DFT results

Q: What does r2SCAN+rVV10//rev-vdW-DF2 give for AlH(hexafluoroacetylacetonate) adsorbed on Cu(111) (hfac: hexafluoroacetylacetonate) (remark: the same calculation in rev-vdW-DF2 missed its lab check)?
A: The E_form (ref. Al(s), H2O(g), CH4(g), HF(g), H2(g)) is 7.76 eV.